DFT results

## SnPt3S2Se6 (space group P2/m)
PBE+D3(BJ) results
lattice constant a: 5.165 Å
lattice constant b: 3.732 Å
lattice constant c: 12.93 Å
density: 8.273 g/cm³
mean distance to the nearest neighbour: 2.487 Å
β of the conventional cell: 90.53 °

## AgCrTiS4 (space group Imma)
PBEsol results
formation energy: -0.9 eV per atom

## MgZnSi2O6 (space group R3)
MACE-MPA-0 (machine-learned potential) results
elastic constant C44: 55.93 GPa
highest zone-centre vibration of the computed cell: 749.5 cm⁻¹
Poisson's ratio (Hill average): 0.285
longitudinal speed of sound in a polycrystal: 8.253 km/s
transverse speed of sound in a polycrystal: 4.524 km/s
elastic Debye temperature: 717.1 K

## Li2Zn2PAs (space group R3m)
HSE06 results
calculated smallest direct gap: 1.845 eV

## PtCoO2 (space group R-3m), gallium-for-cobalt substitution, substituted fraction x = 1/7
r2SCAN results
remark: doubtful: it includes the strain energy of another functional's geometry
substitution energy: -1.2 eV

## MnRuP2 (space group P21/m)
PBE results
calculated band gap: 0.0 eV

## V2MoO8, tin-for-vanadium substitution (site 2 of 2) in a sheet, substituted fraction x = 1/6
HSE06 results
remark: doubtful
ionization energy: 9.5 eV

## ZrSnS4 (space group Imma), neutral hydrogen at an interstitial site, 24 atoms per supercell, pure elements as reference
MACE-MPA-0 (machine-learned potential) results
formation energy: -0.3 eV

## PdSeS (space group Pca21), neutral O interstitial, 24-atom cell
rev-vdW-DF2 results
largest shift of a host atom: 0.456 Å

## IrCo3 (space group P-6m2), neutral cobalt on the iridium site, 36 atoms/cell
PBEsol results
density of states within about 0.4 eV of the Fermi level: 1.138 states/eV per atom
spin polarisation near the Fermi level: -19.27 %
net spin moment of the cell: 46.09 μB
largest spin moment on one atom: 1.739 μB

## LiBeBO3(010) (space group P-1), slab thickness = 11.9 Å
LAK results
calculated band gap: 5.2 eV

## Cd2ZnSe3 (space group I-4m2), (100) surface, 6.4 Å film
PET-OMAD-S (machine-learned potential) results
surface energy: 0.4 J/m²

## GaAl2P3(11-20) (space group P3m1), slab thickness = 7.8 Å
WC results
ionization energy: 5.6 eV

## InGa3Al2P6 (space group P3m1)
PBE results
lattice constant a: 3.934 Å
lattice constant c: 19.46 Å

## Pb4Te3S (space group Pm-3m)
PBE results
volume: 34 Å³ per atom

## Mo3Ru (space group Fm-3m)
PBE results
density of states within about 0.4 eV of the Fermi level: 1.338 states/eV per atom
shear modulus (Hill average): 84.81 GPa
Young's modulus (Hill average): 229.8 GPa
Poisson's ratio (Hill average): 0.355
longitudinal speed of sound in a polycrystal: 5.996 km/s
transverse speed of sound in a polycrystal: 2.842 km/s